Calculated properties

Formula & Case & Functional & Sc-O Wiberg bond order (bond to the leaving group) & Intrinsic atomic orbital charge on the central Sc [e] & Intrinsic atomic orbital charge on the leaving O [e] \\
\hline
INT1 for aqueous H$_2$O$_2$-mediated Sc–O cleavage in ScCl$_2$(H$_2$O)–OSc(OH)$_2$(H$_2$O) (Sc$_2$O$_3$ cluster model), with the O–O bond of H$_2$O$_2$ unbroken & 3 further explicit waters, etchant at 1 mol/L, a path on which the metal first binds the new group; at this point: with the bond whole and a new group other than water on the metal & ωB97M-V/SMD//B3LYP-D4 & 0.52 & 1.15 & -0.81 \\